Calculated properties

Within r²SCAN, SnGe9 [Imm2] is found to have an enthalpy of formation of 0.02 eV per atom.